Simulation summary

The (210) surface of cubic Mg<sub>3</sub>CdSe<sub>4</sub> (P-43m, No. 215) (terminated by a half layer of MgCd over 2 Se) was studied in r²SCAN+rVV10, where its specific surface energy equals 0.8 J/m².
Within r2SCAN, the (12-30) surface of Sr3V2O3S4 (P63) (ending in Sr (out of Sr2O) over O, S, O (out of OS), S (out of OS), VS, SrO (out of Sr2O) and S, from the bulk band edges) is found to have an electron affinity χ of 3.2 eV.
Within HSE06, lanthanum incorporated on the hafnium sublattice neighboring lutetium incorporated on the hafnium sublattice (La<sub>Hf</sub>–Lu<sub>Hf</sub>) in monoclinic hafnium dioxide (P2<sub>1</sub>/c, No. 14) (remark: the host may rearrange around La_Hf–Lu_Hf(0)) is found to have an E(0/-2) - E<sub>VBM</sub> of 1.17 eV and an E<sub>CBM</sub> - E(0/-2) of 4.52 eV.
Within r²SCAN with HSE06 band edges, an interstitial hydrogen atom (H<sub>i</sub>) in pyrite platinum diphosphide is found to have an E(+1/-1) - E<sub>VBM</sub> of 0.98 eV and an E<sub>CBM</sub> - E(+1/-1) of 0.70 eV.
Within r2SCAN, the (310) surface of UFe4P12 (Im-3) (ending in P over 2 Fe, from the bulk band edges) is found to have an electron affinity χ of 4.6 eV.
The (10-1) surface of monoclinic KPrSiS<sub>4</sub> (P2<sub>1</sub>, No. 4) (terminated by Pr over S, from the bulk band edges) was studied in r²SCAN+rVV10 (remark: 4f levels left out), where its IP equals 5.3 eV.
Aluminum incorporated on the yttrium sublattice neighboring an interstitial hydrogen atom (Al<sub>Y</sub>–H<sub>i</sub>) in cubic yttrium(III) oxide was studied in r2SCAN, where its pairing energy (energy cost of separating the pair) for Al<sub>Y</sub><sup>+1</sup> + H<sub>i</sub><sup>+1</sup> -> (Al<sub>Y</sub>-H<sub>i</sub>)<sup>+2</sup> equals 0.33 eV, its pairing energy (energy cost of separating the pair) for Al<sub>Y</sub><sup>0</sup> + H<sub>i</sub><sup>+1</sup> -> (Al<sub>Y</sub>-H<sub>i</sub>)<sup>+1</sup> equals 0.57 eV and its pairing energy (energy cost of separating the pair) for Al<sub>Y</sub><sup>0</sup> + H<sub>i</sub><sup>-1</sup> -> (Al<sub>Y</sub>-H<sub>i</sub>)<sup>-1</sup> equals -0.07 eV.
Within HSE06, the (103) surface of tetragonal BaYFe<sub>2</sub>O<sub>5</sub> (P4/mmm, No. 123) (terminated by 0.5 O (out of YO) over O, Ba and Fe, from the bulk band edges) is found to have an IP of 3.5 eV.
Within r²SCAN with HSE06 band edges, a vacancy on the beryllium sublattice (V<sub>Be</sub>) in monoclinic Be<sub>2</sub>Ge<sub>2</sub>As<sub>3</sub>P (C2, No. 5) (growth conditions most conducive to defect formation) is found to have an E<sub>form</sub> at the VBM (q = +2) of 1.93 eV, an E<sub>form</sub> at the VBM (q = +1) of 2.16 eV, an E<sub>form</sub> at the VBM (q = -1) of 2.63 eV and an E<sub>form</sub> at the VBM (q = -2) of 3.09 eV.
Within r2SCAN, the (211) surface of Ta (Im-3m) (ending in Ta over Ta) is found to have a Δz of surface Ta (positive away from the slab center) of -0.19 Å.
The (100) surface of β-Sr<sub>2</sub>GeN<sub>2</sub> (terminated by Sr<sub>2</sub>GeN<sub>2</sub> over Sr<sub>2</sub>GeN<sub>2</sub>) was studied in r2SCAN, where its specific surface energy equals 0.5 J/m².
Within r2SCAN, the (001) surface of ScMg5In2 (Amm2) (ending in 2 Mg over MgIn) is found to have a WF of 3.6 eV.